compound & space group & system & method & remark & result \\
\hline
HfTiSe$_4$ & P2/m & vanadium replacing titanium, 1 in 4 & rVV10 & - & density of states N(E) averaged over approximately E$_F$ ± 0.4 eV 0.334 states/eV per atom; spin polarization P close to the Fermi level 42.05 %; total magnetic moment per cell 1.374 μ_B; largest local magnetic moment (spin contribution) 1.368 μ_B \\
Ga$_2$AlAs$_3$ & Cc & tin replacing arsenic (site 3 of 3), 1 in 24 & HSE06 hybrid DFT & doubtful: it includes the strain energy of another functional's geometry & substitutional energy 2.3 eV \\
MoVC$_2$(10$\bar{1}$0) & P$\bar{3}$m1 & 7.4 Å film & r2SCAN meta-GGA & - & density of states N(E) averaged over approximately E$_F$ ± 0.2 eV 0.669 states/eV per atom \\
PtPd$_3$Bi$_8$ & R$\bar{3}$ & silver replacing bismuth (next to 1 Bi and 3 Pd), 1 in 16 & r2SCAN meta-GGA & - & unit cell dimension a 9.575 Å; cell length c 11.61 Å; avg. dopant–NN distance (4 neighbors) 2.829 Å; ΔV$_{atom}$/V$_{atom}$ -1.151 % \\
CaRh$_3$Ga$_2$ & P6/mmm & lead replacing gallium, 1 in 12 & DFT (PBEsol) & - & density of states N(E) averaged over approximately E$_F$ ± 0.4 eV 0.596 states/eV per atom \\
Hf$_2$Ti$_2$Se$_5$Te$_3$ & Pm & 2D form, 3 layers & r2SCAN meta-GGA & - & vacuum work function 5.1 eV \\
Mo4Se7S & R3m & I substituting for Se (site 3 of 3), 1 in 14 & HSE06+D3(BJ) & - & calculated widest DOS gap near the Fermi level E$_F$ 0.838 eV; calculated electronic gap between occupied and empty levels 0.000 eV \\
MgAgCl$_3$(11$\bar{2}$0) & R$\bar{3}$ & 13.0 Å film & DFT-LDA & - & ionisation energy 7.2 eV \\
YPt$_2$Ni$_3$ & P6/mmm & neutral yttrium-on-platinum antisite defect, 36-atom cell & DFT (PBEsol) & - & avg. 1NN radial relaxation around the defect (+ outward, − inward) 0.084 Å; maximum displacement of a host atom from its unrelaxed position 0.204 Å \\
Pb$_2$CdSnSe$_4$(11$\bar{2}$0) & R3m & 8.4 Å film & SG4 & doubtful: it includes the strain energy of another functional's geometry & surface energy per unit area 0.3 J/m2 \\
MgAu$_5$Ag$_2$ & C2/m & neutral magnesium vacancy, 32-atom cell, from the pure elements & PET-OMat-S (machine-learned potential) & - & E$_f$ 1.9 eV \\
Y$_3$Ir$_2$Pd & Cmmm & neutral iridium vacancy, 24-atom cell, from the pure elements & r2SCAN+SOC & - & E$_f$ 1.3 eV \\
Ti10VSb5 & C2 & neutral Sb vacancy (next to 10 Ti), 32-atom cell & HSE06 hybrid DFT & - & density of states N(E) averaged over approximately E$_F$ ± 0.4 eV 0.632 states/eV per atom \\
TiMo$_5$Ge$_2$ & P$\bar{4}$m2 & neutral molybdenum vacancy (next to 2 Ti), 32-atom cell, from the pure elements & r2SCAN meta-GGA & - & E$_f$ 2.2 eV \\
D019 TiAl$_3$ & - & neutral aluminum-on-titanium antisite defect, 48-atom cell, Ti-rich & DFT-LDA & doubtful: it includes the strain energy of another functional's geometry & E$_f$ 2.0 eV \\
Heusler NbRu$_2$Al & - & silver replacing aluminum, 1 in 8 & TM & - & density of states N(E) averaged over approximately E$_F$ ± 0.4 eV 0.394 states/eV per atom \\